First-principles data

single-layer NbOBr2 with the NbOI2-type structure, at +4% strain along the halogen-bridged axis with the other axis held, relaxed from a polar start; r2SCAN+rVV10 (remark: this method missed its lab check); polar displacement of the metals along the metal-oxygen chain axis: 0.109 Å